1. rutile tin(IV) oxide, interstitial arsenic (As_i): r2SCAN nearest-neighbour distance d_NN of As (neighbour: O), charge +5 1.79 angstrom
2. WO3 (P21/c), As on W's site: r2SCAN (remark: this charge state isn't settled) nearest-neighbour distance d_NN of As (neighbour: O), charge +3 1.67 angstrom, As displacement from the ideal lattice site, charge state +3 0.63 angstrom, nearest-neighbour distance d_NN of As (neighbour: O), charge +2 1.69 angstrom, As displacement from the ideal lattice site, charge state +2 0.76 angstrom, nearest-neighbour distance d_NN of As (neighbour: O), charge -1 1.74 angstrom, As displacement from the ideal lattice site, charge state -1 0.04 angstrom
3. MgZnO2 (Pmc21), arsenic at the zinc position (As_Zn), ordered phase of the alloy: r2SCAN nearest-neighbour distance d_NN of As (neighbour: O), charge +3 1.72 angstrom, As displacement from the ideal lattice site, charge state +3 0.02 angstrom, nearest-neighbour distance d_NN of As (neighbour: O), charge +1 1.83 angstrom, As displacement from the ideal lattice site, charge state +1 0.04 angstrom
4. cubic scandium sesquioxide (Ia-3), arsenic at the oxygen position (As_O): r2SCAN nearest-neighbour distance d_NN of As (neighbour: O), charge +1 1.90 angstrom, As displacement from the ideal lattice site, charge state +1 0.85 angstrom, nearest-neighbour distance d_NN of As (neighbour: Sc), charge -1 2.36 angstrom, As displacement from the ideal lattice site, charge state -1 0.51 angstrom
5. corundum (aluminum(III) oxide), arsenic at the aluminum position (As_Al): r2SCAN nearest-neighbour distance d_NN of As (neighbour: O), charge -4 1.89 angstrom, As displacement from the ideal lattice site, charge state -4 1.13 angstrom
6. ferroelectric lithium metatantalate, arsenic at the tantalum position (As_Ta): DD-RSH-CAM nearest-neighbour distance d_NN of As (neighbour: O), charge +1 1.77 angstrom, As displacement from the ideal lattice site, charge state +1 0.21 angstrom, nearest-neighbour distance d_NN of As (neighbour: O), charge 0 1.78 angstrom, As displacement from the ideal lattice site, charge state 0 0.03 angstrom, nearest-neighbour distance d_NN of As (neighbour: O), charge -2 1.80 angstrom, As displacement from the ideal lattice site, charge state -2 0.29 angstrom
7. hafnium zirconate (HfZrO4) (P-1), arsenic at the hafnium position (As_Hf), ordered phase of the alloy: HSE06 nearest-neighbour distance d_NN of As (neighbour: O), charge +1 1.80 angstrom, As displacement from the ideal lattice site, charge state +1 0.26 angstrom, nearest-neighbour distance d_NN of As (neighbour: O), charge -1 1.81 angstrom, As displacement from the ideal lattice site, charge state -1 0.40 angstrom
8. rutile titanium(IV) oxide, arsenic at the titanium position (As_Ti): HSE06 nearest-neighbour distance d_NN of As (neighbour: O), charge +1 1.83 angstrom, As displacement from the ideal lattice site, charge state +1 0.00 angstrom, nearest-neighbour distance d_NN of As (neighbour: O), charge -1 2.04 angstrom, As displacement from the ideal lattice site, charge state -1 0.02 angstrom
9. ZrO2 (P42/nmc), interstitial As: HSE06 (remark: this charge state isn't settled) nearest-neighbour distance d_NN of As (neighbour: O), charge +5 1.78 angstrom, nearest-neighbour distance d_NN of As (neighbour: O), charge +3 1.76 angstrom, nearest-neighbour distance d_NN of As (neighbour: O), charge +1 1.90 angstrom, nearest-neighbour distance d_NN of As (neighbour: O), charge -1 1.87 angstrom, nearest-neighbour distance d_NN of As (neighbour: O), charge -2 2.33 angstrom, nearest-neighbour distance d_NN of As (neighbour: Zr), charge -3 2.58 angstrom
10. tetragonal lead(II) titanate (P4mm), arsenic at the lead position (As_Pb): DD-RSH-CAM nearest-neighbour distance d_NN of As (neighbour: O), charge +1 1.92 angstrom, As displacement from the ideal lattice site, charge state +1 0.66 angstrom, nearest-neighbour distance d_NN of As (neighbour: O), charge 0 1.90 angstrom, As displacement from the ideal lattice site, charge state 0 0.67 angstrom, nearest-neighbour distance d_NN of As (neighbour: O), charge -1 1.79 angstrom, As displacement from the ideal lattice site, charge state -1 0.75 angstrom
11. cubic yttrium sesquioxide (Ia-3), arsenic at the yttrium position (As_Y), site 8a, first coordination shell 6 × O, average site–O distance 2.28 Å: r2SCAN nearest-neighbour distance d_NN of As (neighbour: O), charge +2 1.91 angstrom, As displacement from the ideal lattice site, charge state +2 0.00 angstrom, nearest-neighbour distance d_NN of As (neighbour: O), charge 0 1.90 angstrom, As displacement from the ideal lattice site, charge state 0 0.34 angstrom
12. wurtzite BeO (P63mc), interstitial As: DD-RSH-CAM (remark: this charge state isn't settled) nearest-neighbour distance d_NN of As (neighbour: O), charge +5 1.77 angstrom, nearest-neighbour distance d_NN of As (neighbour: O), charge +3 1.77 angstrom, nearest-neighbour distance d_NN of As (neighbour: O), charge +1 1.79 angstrom, nearest-neighbour distance d_NN of As (neighbour: O), charge 0 1.76 angstrom, nearest-neighbour distance d_NN of As (neighbour: O), charge -1 1.80 angstrom
13. alpha-quartz GeO2 (P3121), As on Ge's site: r2SCAN nearest-neighbour distance d_NN of As (neighbour: O), charge -1 1.78 angstrom, As displacement from the ideal lattice site, charge state -1 0.29 angstrom
14. B-ditantalum pentoxide (C2/c), arsenic at the tantalum position (As_Ta): DD-RSH-CAM nearest-neighbour distance d_NN of As (neighbour: O), charge -2 1.75 angstrom, As displacement from the ideal lattice site, charge state -2 0.30 angstrom
15. alpha-tellurium(IV) oxide, arsenic at the oxygen position (As_O): HSE06 nearest-neighbour distance d_NN of As (neighbour: O), charge +3 1.77 angstrom, As displacement from the ideal lattice site, charge state +3 1.02 angstrom, nearest-neighbour distance d_NN of As (neighbour: O), charge +1 1.88 angstrom, As displacement from the ideal lattice site, charge state +1 0.67 angstrom, nearest-neighbour distance d_NN of As (neighbour: Te), charge -1 2.50 angstrom, As displacement from the ideal lattice site, charge state -1 0.62 angstrom
16. cubic ceric oxide, arsenic at the cerium position (As_Ce): r2SCAN nearest-neighbour distance d_NN of As (neighbour: O), charge +1 1.74 angstrom, As displacement from the ideal lattice site, charge state +1 0.00 angstrom
17. lead zirconate titanate 50/50 (Pb2ZrTiO6) (R3m), interstitial arsenic (As_i): r2SCAN nearest-neighbour distance d_NN of As (neighbour: O), charge +5 1.79 angstrom, nearest-neighbour distance d_NN of As (neighbour: O), charge +3 1.79 angstrom, nearest-neighbour distance d_NN of As (neighbour: O), charge +2 1.83 angstrom, nearest-neighbour distance d_NN of As (neighbour: O), charge +1 1.87 angstrom, nearest-neighbour distance d_NN of As (neighbour: O), charge -1 1.88 angstrom
18. IGZO (ZnInGaO4) (R3m), arsenic at the gallium position (As_Ga): r2SCAN (remark: this charge state isn't settled) nearest-neighbour distance d_NN of As (neighbour: O), charge +2 1.77 angstrom, As displacement from the ideal lattice site, charge state +2 0.01 angstrom, nearest-neighbour distance d_NN of As (neighbour: O), charge 0 1.98 angstrom, As displacement from the ideal lattice site, charge state 0 0.04 angstrom
19. polar orthorhombic hafnium(IV) oxide (Pca21), arsenic at the hafnium position (As_Hf): HSE06 nearest-neighbour distance d_NN of As (neighbour: O), charge +1 1.79 angstrom, As displacement from the ideal lattice site, charge state +1 0.28 angstrom, nearest-neighbour distance d_NN of As (neighbour: O), charge -1 1.83 angstrom, As displacement from the ideal lattice site, charge state -1 0.38 angstrom
20. B-diniobium pentoxide, arsenic at the niobium position (As_Nb): DD-RSH-CAM nearest-neighbour distance d_NN of As (neighbour: O), charge +4 1.70 angstrom, As displacement from the ideal lattice site, charge state +4 0.37 angstrom, nearest-neighbour distance d_NN of As (neighbour: O), charge +3 1.65 angstrom, As displacement from the ideal lattice site, charge state +3 0.84 angstrom, nearest-neighbour distance d_NN of As (neighbour: O), charge +1 1.79 angstrom, As displacement from the ideal lattice site, charge state +1 0.29 angstrom
21. α-Ga2O3 (R-3c), As on O's site: DD-RSH-CAM nearest-neighbour distance d_NN of As (neighbour: O), charge +7 1.70 angstrom, As displacement from the ideal lattice site, charge state +7 2.30 angstrom, nearest-neighbour distance d_NN of As (neighbour: O), charge +5 1.70 angstrom, As displacement from the ideal lattice site, charge state +5 1.22 angstrom, nearest-neighbour distance d_NN of As (neighbour: O), charge +4 1.75 angstrom, As displacement from the ideal lattice site, charge state +4 1.29 angstrom
22. rhombohedral yttrium oxide fluoride, arsenic at the fluorine position (As_F): HSE06 nearest-neighbour distance d_NN of As (neighbour: O), charge 0 1.95 angstrom, As displacement from the ideal lattice site, charge state 0 0.74 angstrom, nearest-neighbour distance d_NN of As (neighbour: Y), charge -1 2.59 angstrom, As displacement from the ideal lattice site, charge state -1 0.17 angstrom, nearest-neighbour distance d_NN of As (neighbour: Y), charge -2 2.52 angstrom, As displacement from the ideal lattice site, charge state -2 0.25 angstrom
23. YAG (yttrium aluminium garnet) (Ia-3d), interstitial arsenic (As_i): DD-RSH-CAM (remark: this charge state isn't settled) nearest-neighbour distance d_NN of As (neighbour: O), charge +5 1.74 angstrom, nearest-neighbour distance d_NN of As (neighbour: O), charge +3 1.70 angstrom, nearest-neighbour distance d_NN of As (neighbour: O), charge +1 1.81 angstrom, nearest-neighbour distance d_NN of As (neighbour: O), charge -1 1.83 angstrom
24. rhombohedral BaTiO3 (R3m), As on Ba's site: r2SCAN nearest-neighbour distance d_NN of As (neighbour: O), charge +3 1.77 angstrom, As displacement from the ideal lattice site, charge state +3 1.42 angstrom, nearest-neighbour distance d_NN of As (neighbour: O), charge +1 1.84 angstrom, As displacement from the ideal lattice site, charge state +1 1.00 angstrom